Calculated properties

With r2SCAN meta-GGA, we obtain for Ga2In2AsP2Sb (P2) a shortest In–neighbor distance in the first coordination shell of 2.572 Å and a longest In bond length in the first coordination shell of 2.730 Å.

Calculations on SnInTe3 (P-31m) with optPBE-vdW yield a density of states N(E) averaged over approximately EF ± 0.2 eV of 0.112 states/eV per atom.

Calculations on B6As3PSb2 (P1) with PET-OMat-S (machine-learned potential) yield an incompressibility of 117 GPa.

With rVV10, we obtain for Mo3TaSe7Te (P3m1) (at p = 1.5 GPa) a density of states N(E) averaged over approximately EF ± 0.4 eV of 0.259 states/eV per atom.